First-principles data

| Compound | Case | Theory | Remark | Peak cross-section of the O K-edge absorption (1st of 3 peaks) [Mb] | Peak cross-section of the O K-edge absorption (2nd of 3 peaks) [Mb] | Peak cross-section of the O K-edge absorption (3rd of 3 peaks) [Mb] |
|---|---|---|---|---|---|---|
| low-density amorphous structure of InGaZnO4 at 4.75 grams per cubic centimetre | O atom (neighbours Ga at 1.79 Å (which has 4 O), Zn at 1.90 Å (4 O), Zn at 1.92 Å (4 O)), defect-free, melt-quenched sample 4, broadened by 1 eV, energy scale aligned to the experimental peak of ZnO | r²SCAN with half a core hole | not checked against measurements; a learned potential made the glass | 1.08 | 0.89 | 0.44 |